Simulation summary

Compound & System & Method & Remark & log10 of the uptake rate ratio of Mo(110) to TiO$_{2}$ at 250 °C & log10 of the uptake rate ratio of Mo(110) to TiO$_{2}$ at 400 °C & log10 of the uptake rate ratio of Mo(110) to TiO$_{2}$ at 550 °C \\
\hline
bare Mo(110) versus amorphous TiO2 with 4.1 OH per nm² & initial uptake of MoOF4 with no inhibitor, precursor at 10 Pa & transition-state theory on rev-vdW-DF2//r²SCAN+rVV10 (no better than guessing on published processes) & this method missed its lab check on sticking probabilities; first steps on ideal surfaces, not a film's selectivity; one patch of a glass that a learned potential made; this approach missed its lab check on selectivity; uptake on Mo(110) may be too high & 0.5 & 1.5 & 2.1 \\